Computed values

DFT-LDA gives the Ti-Ru-Rh-Mg compound TiRuRhMg (F-43m, cubic) an electronic density of states near the Fermi level (within about 0.2 eV) of 0.624 states/eV per atom and an avg. Fermi velocity v_F of 4.721 10⁵ m/s.

WC predicts that the Mg-Pd-Au-Al compound Mg4PdAu3Al2 (C2, monoclinic) has an electronic density of states near the Fermi level (within about 0.4 eV) of 0.327 states/eV per atom.

DFT (PBEsol) gives FePtNi10 (C2/m) (-2.4% uniaxial strain along [010]) an electronic density of states near the Fermi level (within about 0.4 eV) of 1.270 states/eV per atom, a DOS spin polarization near E_F of -56.79 %, a largest on-site spin moment of 2.919 Bohr magnetons, a strain energy of 3.289 meV atom⁻¹ and a stress along the uniaxial loading direction (positive for tension) of -3.910 GPa.

PET-OMat-S (machine-learned potential) gives the zirconium nickel germanide ZrNiGe (P4/nmm, tetragonal) an elastic constant C44 of 82.24 GPa, a Poisson's ratio (Voigt–Reuss–Hill average) of 0.274, a polycrystalline longitudinal sound velocity of 5.669 km s⁻¹, a transverse acoustic velocity v_T in polycrystalline form of 3.163 km s⁻¹ and a Θ_D (elastic) of 415.9 K.